compound & symmetry & system & functional & remark & calculated energy gap [eV] \\
\hline
Ru3Sb4 & C2/m & +0.75% uniaxial strain along [010] & PBE & - & 0.00 \\
trigonal S2 Se2 Ti1 Zr1 & P3m1 & biaxial ε$_{∥}$ = -2%, (0001) plane & HSE06 & doubtful: the gap is so narrow that the bands may be crossed or inverted & 0.13 \\